Calculated properties

third transition state in the aqueous cleavage of the Si-O bond of Si(OCH2CH3)3-OCH2CH3 by water, 3 further explicit waters, in pure water, associative path; at this point: Si-O breaks and 2 H transfers; B3LYP-D4/C-PCM; d(Si–O) for the bond to the leaving group: 1.807 Å; imaginary frequency magnitude: 748 cm⁻¹
first intermediate in the aqueous cleavage of the Si-O bond of SiF3-OSi(NH2)3 (a cluster model of silicon oxynitride) by F⁻, 3 further explicit waters, etchant at 1 mol/L, associative path; at this point: adduct; B3LYP-D4/C-PCM; d(Si–O) for the bond to the leaving group: 1.633 Å
intermediate in the aqueous cleavage of the Si-O bond of Si(CH2Cl)(OH)2-OSiH3 (a cluster model of a low-k film or a silane's monolayer) by acid hydrolysis with H3O⁺, 3 further explicit waters, etchant at 1 mol/L, associative path; at this point: adduct; B3LYP-D4/C-PCM; d(Si–O) for the bond to the leaving group: 1.874 Å
second transition state in the aqueous cleavage of the Si-O bond of Si(OSiH3)2(CH3)-OSiH3 (a cluster model of a low-k organosilicate) by HF with HCl, 3 further explicit waters, etchant at 1 mol/L, its parts already together, associative path; at this point: Si-O breaks; B3LYP-D4/C-PCM; d(Si–O) for the bond to the leaving group: 2.264 Å; imaginary frequency magnitude: 68 cm⁻¹
first transition state in the aqueous cleavage of the Si-O bond of Si(OSiH3)2(CH3)-OSiH3 (a cluster model of a low-k organosilicate) by OH⁻ with N(CH3)4⁺, 3 further explicit waters, etchant at 1 mol/L, its parts already together, associative path; at this point: Si-O forms; B3LYP-D4/C-PCM; d(Si–O) for the bond to the leaving group: 1.643 Å; imaginary frequency magnitude: 131 cm⁻¹; Si-O distance (forming bond): 2.475 Å; bond angle between the attacking and departing groups: 77 deg
first intermediate in the aqueous cleavage of the Si-O bond of Si(NH2)3-OSiH3 (a cluster model of silicon oxynitride) by HF, 3 further explicit waters, etchant at 1 mol/L, associative path; at this point: adduct; B3LYP-D4/C-PCM; d(Si–O) for the bond to the leaving group: 1.677 Å
Si(OH)$_3$-OB(OH)$_2$(aq), before any attack on the bond shown by the dash; B3LYP-D4/C-PCM; d(Si–O) for the bond to the leaving group: 1.634 Å
intermediate in the aqueous cleavage of the Si-O bond of Si(CH3)2(OH)-OSi(OH)3 (a cluster model of a low-k organosilicate) by OH⁻, 3 further explicit waters, etchant at 1 mol/L, associative path; at this point: adduct; B3LYP-D4/C-PCM; d(Si–O) for the bond to the leaving group: 1.685 Å
first transition state in the aqueous cleavage of the Si-O bond of Si(OH)2F-OSiH3 (a cluster model of SiO2) by F⁻ with NH4⁺, 3 further explicit waters, etchant at 1 mol/L, its parts already together, associative path; at this point: Si-F forms; B3LYP-D4/C-PCM; d(Si–O) for the bond to the leaving group: 1.629 Å; imaginary frequency magnitude: 171 cm⁻¹; Si-F distance (forming bond): 2.302 Å; bond angle between the attacking and departing groups: 82 deg
the first transition state in the aqueous cleavage of the Si-O bond of Si(CH2SiH3)(OH)2-OSiH3 (a cluster model of a low-k film or a silane's monolayer) by HF with H3O⁺, 3 further explicit waters, etchant at 1 mol/L, its parts already together, associative path; at this point: Si-F forms and 3 H transfers; B3LYP-D4/C-PCM; d(Si–O) for the bond to the leaving group: 1.632 Å; imaginary frequency magnitude: 259 cm⁻¹; Si-F distance (forming bond): 2.165 Å; bond angle between the attacking and departing groups: 84 deg
intermediate IM2 in the attack of H$_3$PO$_4$ on SiF$_3$-OSi(OSiH$_3$)$_3$ (a molecular model of SiO$_2$) leading to Si–O cleavage in water, 3 further explicit waters, etchant at 1 mol/L, associative path; at this point: adduct; B3LYP-D4/C-PCM; d(Si–O) for the bond to the leaving group: 1.897 Å
1st TS for Si-O cleavage with OH⁻(aq) as the etching species and the Si(OH)$_3$-OSiH$_3$ cluster standing in for SiO$_2$, 1 further explicit water, etchant at 1 mol/L, associative path; at this point: Si-O forms and H transfer; B3LYP-D4/C-PCM; d(Si–O) for the bond to the leaving group: 1.672 Å; imaginary frequency magnitude: 208 cm⁻¹; Si-O distance (forming bond): 2.368 Å; bond angle between the attacking and departing groups: 175 deg
first intermediate in the aqueous cleavage of the Si-O bond of SiF2-O in the ring SiF2O(SiH2O)4 (a cluster model of SiO2) by HF with H3O⁺, 3 further explicit waters, etchant at 1 mol/L, its parts already together, associative path; at this point: adduct; B3LYP-D4/C-PCM; d(Si–O) for the bond to the leaving group: 1.684 Å
the first intermediate in the aqueous cleavage of the Si-O bond of Si(OH)2F-OH by HF2⁻, 3 further explicit waters, etchant at 1 mol/L, associative path; at this point: adduct; B3LYP-D4/C-PCM; d(Si–O) for the bond to the leaving group: 1.685 Å
first TS of Si-O cleavage (SiO$_2$ cluster model Si(OSiH$_3$)$_2$(OH)-OSiH$_3$, etchant HF with H$_3$O⁺, aqueous), 3 further explicit waters, etchant at 1 mol/L, its parts already together, associative path; at this point: Si-F forms and H transfer; B3LYP-D4/C-PCM; d(Si–O) for the bond to the leaving group: 1.633 Å; imaginary frequency magnitude: 167 cm⁻¹; Si-F distance (forming bond): 2.077 Å; bond angle between the attacking and departing groups: 83 deg
first intermediate in the aqueous cleavage of the Si-O bond of Si(OSiH3)2F-OSiH3 (a cluster model of SiO2) by HF with HCl, 3 further explicit waters, etchant at 1 mol/L, its parts already together, associative path; at this point: adduct; B3LYP-D4/C-PCM; d(Si–O) for the bond to the leaving group: 1.653 Å
intermediate in the aqueous cleavage of the Si-O bond of Si(CH3)2(CH2OC(O)(C(CH3)(=CH2)))-OCH3 by OH⁻, 3 further explicit waters, etchant at 1 mol/L, associative path; at this point: adduct; B3LYP-D4/C-PCM; d(Si–O) for the bond to the leaving group: 1.835 Å
the second transition state in the aqueous cleavage of the Si-O bond of Si(OH)F2-OSi(OH)3 (a cluster model of SiO2) by HF2⁻, 3 further explicit waters, etchant at 1 mol/L, associative path; at this point: Si-F forms and H transfer; B3LYP-D4/C-PCM; d(Si–O) for the bond to the leaving group: 1.701 Å; imaginary frequency magnitude: 90 cm⁻¹; Si-F distance (forming bond): 2.399 Å; bond angle between the attacking and departing groups: 84 deg
product complex of the gas-phase reaction Hf(CH3O)(MeCp)2(CH3) + Si(NH2)4 → Hf(MeCp)2(CH3)(NH2) + Si(NH2)3(OCH3), singlet; second reactant: a molecular model of an amino group; surface modeled: silicon nitride; ωB97X-D3(BJ); Si–O separation for the bond created by the reaction: 1.65 Å; Si-O MBO (bond formed on reaction): 1.10
transition state 2 of the Si(OSiH$_3$)$_2$(OH)-OSiH$_3$ + NH$_2$O⁻ reaction in aqueous solution (Si–O scission, cluster model of SiO$_2$), 3 further explicit waters, etchant at 1 mol/L, associative path; at this point: Si-O forms; B3LYP-D4/C-PCM; d(Si–O) for the bond to the leaving group: 1.709 Å; imaginary frequency magnitude: 98 cm⁻¹; Si-O distance (forming bond): 2.565 Å; bond angle between the attacking and departing groups: 176 deg
the second intermediate in the aqueous cleavage of the Si-O bond of SiH2(OSiH3)-OSiH3 (a cluster model of hydrogen silsesquioxane) by H3PO4, 3 further explicit waters, etchant at 1 mol/L, associative path; at this point: adduct; B3LYP-D4/C-PCM; d(Si–O) for the bond to the leaving group: 2.445 Å
Si(CH$_3$)$_2$(OH)-OSiH$_3$(aq), before any attack on the bond shown by the dash; B3LYP-D4/C-PCM; d(Si–O) for the bond to the leaving group: 1.656 Å
first intermediate in the aqueous cleavage of the Si-O bond of Si(OH)3-OB(OH)3⁻ (a cluster model of borosilicate glass) by water, 3 further explicit waters, in pure water, associative path; at this point: adduct; B3LYP-D4/C-PCM; d(Si–O) for the bond to the leaving group: 1.661 Å
the transition state of the gas-phase reaction CH3C(O)OH + cyclo[OSiH2OSiH2] → CH3C(O)OSiH2OSiH2OH, singlet path; second reactant: a molecular model of a siloxane ring of two Si; surface modeled: silica; ωB97X-D3(BJ); Si-O distance (forming bond): 1.82 Å; Mayer bond order (MBO) of the Si–O bond being formed: 0.72
aqueous SiF3-OB(OH)3⁻, before any attack on the bond shown by the dash; B3LYP-D4/C-PCM (remark: continuum solvation is poor at so high a charge); d(Si–O) for the bond to the leaving group: 1.568 Å
fourth transition state in the aqueous cleavage of the Si-O bond of SiF3-OSiH3 (a cluster model of SiO2) by HO2⁻ (keeping its O-O bond), 3 further explicit waters, etchant at 1 mol/L, associative path; at this point: 3 H transfers; B3LYP-D4/C-PCM; d(Si–O) for the bond to the leaving group: 1.791 Å; imaginary frequency magnitude: 497 cm⁻¹
second intermediate in the aqueous cleavage of the Si-O bond of Si(OH)3-OB(OH)2 (a cluster model of borosilicate glass) by HF2⁻, 3 further explicit waters, etchant at 1 mol/L, associative path; at this point: adduct; B3LYP-D4/C-PCM; d(Si–O) for the bond to the leaving group: 1.991 Å; interatomic distance between Si and F in the new bond: 1.680 Å; angle subtended at the central atom by the added group and the leaving group: 178 deg
second transition state in the aqueous cleavage of the Si-O bond of Si(OH)F2-OH by H3PO4, 3 further explicit waters, etchant at 1 mol/L, associative path; at this point: H transfer; B3LYP-D4/C-PCM; d(Si–O) for the bond to the leaving group: 1.670 Å; imaginary frequency magnitude: 495 cm⁻¹
first transition state in the aqueous cleavage of the Si-O bond of Si(OH)3-OH by two HF, 3 further explicit waters, etchant at 1 mol/L, its parts already together, associative path; at this point: Si-F forms and H transfer; B3LYP-D4/C-PCM; d(Si–O) for the bond to the leaving group: 1.645 Å; imaginary frequency magnitude: 156 cm⁻¹; Si-F distance (forming bond): 2.153 Å; bond angle between the attacking and departing groups: 83 deg
intermediate in the aqueous cleavage of the Si-O bond of Si(OH)3-OPO(OH)2 (a cluster model of phosphosilicate glass) by HF2⁻, 3 further explicit waters, etchant at 1 mol/L, associative path; at this point: adduct; B3LYP-D4/C-PCM; d(Si–O) for the bond to the leaving group: 1.783 Å; interatomic distance between Si and F in the new bond: 1.733 Å; angle subtended at the central atom by the added group and the leaving group: 178 deg
first intermediate in the aqueous cleavage of the Si-O bond of Si(OH)F2-OSiH3 (a cluster model of SiO2) by HF2⁻ with NH4⁺, 3 further explicit waters, etchant at 1 mol/L, its parts already together, associative path; at this point: adduct; B3LYP-D4/C-PCM; d(Si–O) for the bond to the leaving group: 1.669 Å
first transition state in the aqueous cleavage of the Si-O bond of Si(OH)2F-OSi(OH)3 (a cluster model of SiO2) by water (helped by ethylenediamine), 3 further explicit waters, etchant at 1 mol/L, associative path; at this point: Si-O forms and H transfer; B3LYP-D4/C-PCM; d(Si–O) for the bond to the leaving group: 1.659 Å; imaginary frequency magnitude: 618 cm⁻¹; Si-O distance (forming bond): 1.945 Å; bond angle between the attacking and departing groups: 88 deg